Simulation summary

- ordered Hg₀.₅Zn₀.₅SnO₃ (R3), (0001) in-plane biaxial strain of +2.4%: PET-OMAD-S (machine-learned potential) energy relative to the unstrained cell 13.21 meV/atom, mean in-plane stress, positive in tension 7.030 GPa
- Si₂CO₆ (C222): PBEsol+D3 (remark: doubtful: it includes the strain energy of another functional's geometry) formation energy -2.1 eV per atom
- TiTaRu₂ (Fm-3m), at 12 gigapascals: LDA+SOC (remark: doubtful) density of states within about 0.2 eV of the Fermi level 0.807 states/eV per atom
- GeO2 (I41/amd): HSE03 computed band gap 4.0 eV; vs measured: GeO2 (rutile, P42/mnm): band gap = 4.68 eV
- NbMo₇N₈ (P3m1), -3% [0001] uniaxial strain: GGA-PBE mean transverse strain 1.064 %
- TaNbO₅ (P2₁/m), +2.4% strain along [010], no Poisson relaxation: PBE0@PBE computed smallest direct gap 4.452 eV
- PbWN2Se2 (P4mm): GGA-PBEsol density of states within about 0.2 eV of the Fermi level 0.339 states/eV per atom
- ordered PdSi₀.₂₅Ge₀.₇₅ (Pm): PET-OMat-S (machine-learned potential) shear modulus (Hill average) 43.80 GPa, Young's modulus (Hill average) 117.8 GPa, Poisson's ratio (Hill average) 0.345, longitudinal speed of sound in a polycrystal 4.642 km/s, transverse speed of sound in a polycrystal 2.259 km/s, elastic Debye temperature 298.4 K
- Cd4SSeTe2 (P3m1), +1.5% biaxial strain in the (0001) plane: r2SCAN meta-GGA volume 32 Å³ per atom
- TiSiC₂ (P6₃mc): DFT-LDA (remark: without LO-TO splitting) highest zone-center phonon 812 cm⁻¹
- h-BN (P63/mmc), -1.5% biaxial strain in the (0001) plane, other dimensions held: GW (G₀W₀@PBE) computed band gap 5.1 eV; vs measured: unstrained BN (hexagonal, P63/mmc): band gap = 6.4 eV (approximate)
- CrPS₄, nanosheet: GGA-PBE ionization energy 5.8 eV
- Co2FeAl (Fm-3m): GGA-PBE magnetic moment 1.2 μB per atom; vs measured: saturation moment per atom = 1.38 μB (at 4.2 or 5 K)
- Co₃PtGeSi₃ (R3): SevenNet-l3i5 (machine-learned potential) (remark: without LO-TO splitting) highest zone-center phonon 378 cm⁻¹
- WCo7 (P4/mmm): DFT-LDA (remark: doubtful: it includes the strain energy of another functional's geometry) formation energy 0.0 eV per atom
- In₂SiGeO₇ (Cm), +1.6% [001] uniaxial strain: MACE-MPA-0 (machine-learned potential) volume 13 Å³ per atom